Simulation summary

Formula; Case; Functional; Remark; Work function of the uncoated surface [eV]
pristine Al(111); ordered monolayer of the phosphonic acid C12H24F3O3P (R-PO(OH)2 → RPO3H* + ½ H2, R = 12,12,12-trifluorododecyl), 4.84 molecules per nm², 1 per cell; BEEF-vdW on rev-vdW-DF2 geometries; not checked against measurements; 4.32